Computed values

CH3CHCH adsorbed on the Mo (111) facet / rev-vdW-DF2 / shortest C-Mo distance (adsorbate C, surface Mo): 2.15 Å / shortest H-Mo distance (adsorbate H, surface Mo): 2.12 Å / r_max(C–H), adsorbate-internal bonds: 1.15 Å / maximum C-C bond length within the adsorbate: 1.52 Å
CF3COOH(ads) on bare β-phase Mo2N(001), adsorbed as the whole molecule, 0.69 per square nanometre / r2SCAN+rVV10 (remark: the surface is metastable, as it has a lower form) / shortest adsorbate–surface C–Mo distance: 2.24 Å / shortest adsorbate–surface O–Mo distance: 2.03 Å / largest change in C-O bond length on adsorption: 0.174 Å / largest change in C-C bond length on adsorption: -0.022 Å / largest change in C-F bond length on adsorption: 0.019 Å